Simulation summary

Ga$_{4}$NP$_{2}$As (P3m1), (11$\bar{2}$0)-oriented surface, 7.4 Å thick | HLE17 | computed band gap: 1.50 eV
MoVSe2Te2 (Pm), sheet, 1 layer | DFT-r2SCAN | density of states within about 0.2 eV of the Fermi level: 0.413 states/eV per atom | spin polarisation near the Fermi level: -38.36 % | largest spin moment on one atom: 1.094 μB
Sc$_{2}$HfIr$_{2}$ intermetallic (P$\bar{3}$m1), neutral B$_\text{i}$ center, supercell size: 45 atoms, reference: pure elements | DFT-HSE06 (remark: doubtful: it includes the strain energy of another functional's geometry) | formation energy: 1.02 eV
Y$_{8}$CSe$_{3}$S$_{4}$ (R$\bar{3}$m), neutral Y$_\text{i}$ center, supercell size: 32 atoms, reference: pure elements | DFT-r2SCAN | formation energy: 5.11 eV
CoPSe (Pca2$_{1}$), (100)-oriented surface, 11.0 Å thick | DFT-r2SCAN | ionization potential: 5.23 eV
Ca$_{2}$Zn$_{7}$Al intermetallic (P$\bar{4}$m2) | r2SCAN-L | density of states within about 0.4 eV of the Fermi level: 0.472 states/eV per atom
barium manganese tungsten oxide (BaMnWO$_{6}$) (P312) | DFT-r2SCAN | largest spin moment on one atom: 2.652 μB
Co4InS8 (F-43m), (001) surface, 9.6 Å film | DFT-PBEsol | surface energy: 0.36 J/m²
SrMg5Bi4 (P-3m1), neutral Mg-on-Sr antisite, 40-atom cell | DFT-HSE06 | computed widest gap near the Fermi level: 0.298 eV | computed gap between filled and empty levels: 0.298 eV
ordered In$_{0.5}$Ga$_{0.5}$S (C2/m) | r2SCAN+D3(BJ) | formation energy: -0.76 eV per atom
strontium lanthanum silver germanide (SrLaAg$_{2}$Ge$_{2}$) (P$\bar{3}$m1) | DFT-PBEsol | lowest optical phonon at the zone centre (negative if imaginary): 55.86 cm⁻¹
lead cadmium telluride (Pb$_{4}$CdTe$_{5}$) (C2/m), (100)-oriented surface, 11.6 Å thick | HISS | computed smallest direct gap: 1.123 eV
Ga$_{5}$AlP$_{4}$As$_{2}$ (Pm) | DFT-PBEsol | shear modulus (Hill average): 48.47 GPa | Young's modulus (Hill average): 120.9 GPa | Poisson's ratio (Hill average): 0.247 | Vickers hardness (empirical estimate): 7.319 GPa
Mg$_{2}$Pb$_{5}$S$_{4}$Se$_{3}$ (Cm), Bi$_\text{Se}$ center (site 2 of 3), sublattice concentration 1/9 | DFT (LDA) (remark: doubtful: it includes the strain energy of another functional's geometry) | substitution energy: 2.72 eV
CrPt$_{6}$Ga intermetallic (P4/mmm), Al$_\text{Ga}$ center, sublattice concentration 1/4 | BEEF-vdW | density of states within about 0.4 eV of the Fermi level: 0.944 states/eV per atom | spin polarisation near the Fermi level: 41.33 % | net spin moment of the cell: 10.88 μB | largest spin moment on one atom: 2.866 μB
V$_{8}$Zn intermetallic (I4/mmm), neutral Vac$_\text{V}$ center (next to 12 V and 2 Zn), simulation box of 27 atoms | DFT-r2SCAN | mean outward shift of the defect site's first shell of neighbours: -0.026 Å | largest shift of a host atom: 0.174 Å
Fe4S2TeSe (P4mm) | rev-vdW-DF2 | density of states within about 0.4 eV of the Fermi level: 0.795 states/eV per atom | energy of mixing from Fe2SSe and Fe2STe in the P4mm structure: 0.462 meV/atom
Rb$_{2}$KNaPb$_{4}$Sb$_{4}$ (Cm) | DFT-PBEsol | formation energy: -0.25 eV per atom
chalcopyrite CuGaS$_{2}$ (I$\bar{4}$2d), Zr$_\text{Cu}$ center, sublattice concentration 1/8 | WC (remark: doubtful: the moment doesn't fit the electron count, so bands are partly filled on this k-mesh) | computed widest gap near the Fermi level: 0.636 eV | computed gap between filled and empty levels: 0.000 eV [experiment: undoped CuGaS2 (I-42d): band gap = 2.49 eV]
molybdenum carbide (Mo$_{2}$C) (Pnnm), (010)-oriented surface, 13.0 Å thick | optB88-vdW | work function: 3.34 eV [experiment: Mo2C (phase not stated): work function = 4.74 eV]
Ba$_{3}$Ca$_{3}$AsP$_{5}$ (R3) | optB88-vdW (remark: doubtful: it includes the strain energy of another functional's geometry) | energy of mixing from BaCaAs2 and BaCaP2 in the P-6m2 structure: 3.806 meV/atom
MnNi$_{5}$ intermetallic (Cmmm) | DFT-r2SCAN | net magnetic moment: 1.17 μB per atom
SrRhZnIn intermetallic (R3m), (11$\bar{2}$0)-oriented surface, 8.8 Å thick | PET-OMAD-S (machine-learned potential) | surface energy: 0.86 J/m²
ordered Sn$_{0.5}$Ge$_{0.25}$Si$_{0.25}$ (I$\bar{4}$2d), neutral Ge$_\text{Sn}$ center, supercell size: 32 atoms, reference: pure elements | LAK (remark: doubtful: it includes the strain energy of another functional's geometry) | formation energy: -0.18 eV
NbAu$_{2}$ intermetallic (Cmmm) | PBEsol+DMFT | largest lasting moment of a d shell in the paramagnet: 0.135 μB | largest instantaneous moment of a d shell: 1.776 μB | mass enhancement of the quasiparticles: 1.121
Sr6N2OF3 (C2/m) | MS1 | density of states within about 0.4 eV of the Fermi level: 0.245 states/eV per atom
Sn2GeSi9 (Pmm2), P substituting for Si (site 4 of 9), 1 in 36 | DFT-r2SCAN | lattice constant a: 3.986 Å | lattice constant b: 4.011 Å | lattice constant c: 16.83 Å | mean distance from the doped site to its 4 nearest neighbours: 2.369 Å | change in volume per atom: -0.539 %
indium gold antimonide (InAu$_{2}$Sb) (R$\bar{3}$m), (11$\bar{2}$0)-oriented surface, 10.4 Å thick | optB88-vdW | computed band gap: 0.00 eV
YV$_{2}$Pd$_{9}$ intermetallic (P4/mmm), neutral Y$_\text{V}$ center, simulation box of 24 atoms | DFT-PBEsol | largest shift of a host atom: 0.117 Å
Ni$_{3}$Co$_{2}$Pt intermetallic (Pm) | DFT-HSE06 (remark: doubtful: it includes the strain energy of another functional's geometry) | formation energy: -0.18 eV per atom
Ba6PtNi (P-31c) | DFT-HSE06 | density of states within about 0.4 eV of the Fermi level: 0.699 states/eV per atom
scandium iron carbide (ScFeC$_{2}$) (P4/nmm) | DFT-PBEsol | net magnetic moment: 0.19 μB per atom